First-principles data

Crystal, Symmetry, Method, Index of refraction at 589 nm for light polarized perpendicular to the c-axis, Index of refraction along c at a wavelength of 589 nm
Rb₂PbSnSb₂, P3m1, r2SCAN+rVV10 shifted to the HSE06 gap, 4.24, 2.87
Ba₂YTaS₆, R3̄m, r2SCAN+rVV10 shifted to the HSE06 gap, 3.61, 3.49